Task: estimate the PBEsol result for a free-standing 2D crystal of WTe2.
Answer: calculated bandgap energy 1.20 eV

Task: estimate the PET-MAD-S 1.6 (machine-learned potential) result for Sr2ZnWO6 in P21/c (+1.5% uniaxial strain along [010]).
Answer: strain energy Es 1.402 meV per atom and uniaxial stress σ (positive in tension) 2.386 GPa